Calculations on a neutral Te interstitial (Te(i)) in Cr2 Ge1 Si1 Te6 (space group #146) (relative to the pure elements, supercell of 30 atoms) with MACE-MPA-0 (machine-learned potential) (remark: doubtful: it includes the strain energy of another functional's geometry) yield a formation enthalpy of 1.5 eV.